clean (10-10)-oriented AlN surface, Si atom (bonded to 2 H and 2 I, and to N of the surface) of intact adsorbed SiH2I2, coverage 1.08 per nm² by HSE06 ΔSCF on r²SCAN+rVV10 geometries (remark: not checked against measurements; at best metastable, as a reacted form is lower) → core-level Si 2p3/2 binding-energy shift (relative to Si bonded to 2 H and 2 I in gaseous SiH2I2) -1.15 eV
bare InP(110), Si atom (bonded to 2 N and 2 C) of intact adsorbed SiMe2(NMe2)2, coverage 0.68 per nm² by PBEsol ΔSCF on r²SCAN+rVV10 geometries (remark: not checked against measurements) → core-level Si 2p3/2 binding-energy shift (relative to Si bonded to 2 N and 2 C in gaseous SiMe2(NMe2)2) 0.27 eV
amorphous SiO2 surface at a coverage of 4.1 OH per nm², Si atom (in C3H9OSi; bonded to H, O and C, and to O of the surface) of the adsorbed product of the step O-H* + SiHMe(OEt)2 → O-SiHMe(OEt)* + EtOH, coverage 0.69 per nm² by r²SCAN ΔSCF on r²SCAN+rVV10 geometries (remark: not checked against measurements; one small patch, and a learned potential made the glass; the surface is metastable, as it has a lower form; the product may have lower forms) → core-level Si 2p3/2 binding-energy shift (relative to Si bonded to H, 2 O and C in gaseous SiHMe(OEt)2) 0.54 eV, initial-state part of the Si 2p3/2 shift (relative to Si bonded to H, 2 O and C in gaseous SiHMe(OEt)2) 1.09 eV, final-state (screening) part of the Si 2p3/2 shift (relative to Si bonded to H, 2 O and C in gaseous SiHMe(OEt)2) -0.55 eV
bare hexagonal La2O3(0001), Si atom (in Cl2HSi; bonded to H and 2 Cl, and to O of the surface) of reacted SiHCl3 (split into Cl2HSi (on La and O) and Cl (on La)), coverage 0.83 per nm² by PBEsol ΔSCF on r²SCAN+rVV10 geometries (remark: not checked against measurements; other products may be lower; a little less sure, as it converged slowly) → core-level Si 2p3/2 binding-energy shift (relative to Si bonded to H and 3 Cl in gaseous SiHCl3) -2.28 eV
1 ML H(fcc)/Ru(0001), Si atom (in a molecule with no bond to the surface; bonded to N and 3 C) of intact adsorbed SiMe3(NEt2), coverage 0.99 per nm² by PBEsol ΔSCF on r²SCAN+rVV10 geometries (remark: not checked against measurements; at best metastable, as a reacted form is lower; the hole is probably overscreened in this small cell) → core-level Si 2p3/2 binding-energy shift (relative to Si bonded to N and 3 C in gaseous SiMe3(NEt2), after adding the adsorbate-free surface's work function) -0.62 eV
clean (10-10)-oriented GaN surface, Si atom (in Cl2HSi; bonded to H and 2 Cl, and to N of the surface) of reacted SiHCl3 (split into Cl2HSi (on Ga and N) and Cl (on Ga)), coverage 1.01 per nm² by r²SCAN ΔSCF on r²SCAN+rVV10 geometries (remark: not checked against measurements; other products may be lower) → core-level Si 2p3/2 binding-energy shift (relative to Si bonded to H and 3 Cl in gaseous SiHCl3) -2.03 eV, initial-state part of the Si 2p3/2 shift (relative to Si bonded to H and 3 Cl in gaseous SiHCl3) -0.46 eV, final-state (screening) part of the Si 2p3/2 shift (relative to Si bonded to H and 3 Cl in gaseous SiHCl3) -1.57 eV
Ge(100)-(2×1), with one OH and one H on each dimer, and every OH on the same side of the row, Si atom (in ClH2Si; bonded to 2 H and Cl, and to O of the surface) of the adsorbed product of the step O-H* + SiH2Cl2 → O-SiH2Cl* + HCl, coverage 0.78 per nm² by r²SCAN ΔSCF on r²SCAN+rVV10 geometries (remark: not checked against measurements; the product may have lower forms) → core-level Si 2p3/2 binding-energy shift (relative to Si bonded to 2 H and 2 Cl in gaseous SiH2Cl2) -2.18 eV, initial-state part of the Si 2p3/2 shift (relative to Si bonded to 2 H and 2 Cl in gaseous SiH2Cl2) -0.64 eV, final-state (screening) part of the Si 2p3/2 shift (relative to Si bonded to 2 H and 2 Cl in gaseous SiH2Cl2) -1.54 eV
bare (10-10) facet of hexagonal wurtzite ZnO, Si atom (in SiH2; bonded to 2 H, and to 2 O of the surface) of the adsorbed product of the step SiH3* → SiH2* + H* (earlier: SiH3(NiPr2) dissociates at its bond to NiPr2), coverage 0.75 per nm² by HSE06 ΔSCF on r²SCAN+rVV10 geometries (remark: not checked against measurements; the product may have lower forms) → core-level Si 2p3/2 binding-energy shift (relative to Si bonded to 3 H and N in gaseous SiH3(NiPr2)) 0.15 eV
clean (100)-oriented TiN surface, Si atom (in SiH3; bonded to 3 H, and to 2 Ti of the surface) of the adsorbed product of the step SiH4 → SiH3* + H*, coverage 0.86 per nm² by RPBE ΔSCF on r²SCAN+rVV10 geometries (remark: not checked against measurements; the program warned about the relaxation's electronic state; the product may have lower forms) → core-level Si 2p3/2 binding-energy shift (relative to Si bonded to 4 H in gaseous SiH4, after adding the adsorbate-free surface's work function) -4.78 eV